r2SCAN gives SnPt2Y in P6_3/mmc a total magnetic moment per atom of 0.00 μB per atom.

r2SCAN predicts that Be17Nb2 in R-3m has a total magnetic moment per atom of 0.00 μB per atom.

r2SCAN predicts that FeSc3C4 in Immm has a total magnetic moment per atom of 0.06 μB per atom.

r2SCAN predicts that Ga4Rh8Sc3Ca in Pm-3m has a total magnetic moment per atom of 0.00 μB per atom.

r²SCANh predicts that ZnLi2Si2Te2Se4 in Fdd2 has a total magnetic moment per atom of 0.00 μB per atom.

r2SCAN gives Pd15Se2 in P-4m2 (remark: the magnetic order is undecided) a total magnetic moment per atom of 0.21 μB per atom.

r2SCAN predicts that marcasite-type FeP2 in Pnnm has a total magnetic moment per atom of 0.00 μB per atom.

r2SCAN predicts that Ta2N in P-3m1 has a total magnetic moment per atom of 0.00 μB per atom.

r2SCAN predicts that KMnS2 in I-42d has a total magnetic moment per atom of 0.00 μB per atom.

r2SCAN gives Hf6Sc9BaRb2N18 in P-31m a total magnetic moment per atom of 0.00 μB per atom.

r2SCAN predicts that Mo3Nb4Ta5B4C8 in Amm2 has a total magnetic moment per atom of 0.00 μB per atom.

PBEsol predicts that Ga4Zn4BaCs2Sb8O32 in P-4 has a total magnetic moment per atom of 0.00 μB per atom.

r2SCAN predicts that B2 RhGa in Pm-3m has a total magnetic moment per atom of 0.00 μB per atom.

r2SCAN gives La4Cu3Ge2O6 in C2/m a total magnetic moment per atom of 0.00 μB per atom.

r2SCAN predicts that AlZnPS in Cc has a total magnetic moment per atom of 0.00 μB per atom.

r2SCAN predicts that InLi6N3 in C2/m has a total magnetic moment per atom of 0.00 μB per atom.

r2SCAN predicts that Ba4KGeSe4 in P-42m has a total magnetic moment per atom of 0.00 μB per atom.

HSE06 predicts that AlLaSrGeN4 in I-4 has a total magnetic moment per atom of 0.00 μB per atom.

r²SCANh gives Ca16La7BeSb8O48 in P1 (remark: the magnetic order is undecided) a total magnetic moment per atom of 0.01 μB per atom.

r2SCAN predicts that CuAlSn2As4 in I-4 has a total magnetic moment per atom of 0.00 μB per atom.

r²SCAN+U+rVV10 gives Co3Mn4O14 in Cc (remark: the magnetic order is undecided) a total magnetic moment per atom of 0.62 μB per atom.

r2SCAN gives Ta10NbPd in P4/mmm a total magnetic moment per atom of 0.00 μB per atom.

r²SCAN+rVV10 gives Ba5B18 in P4/mmm a total magnetic moment per atom of 0.00 μB per atom.

r²SCAN+rVV10 predicts that Zn4S3Cl2 in I-4m2 has a total magnetic moment per atom of 0.00 μB per atom.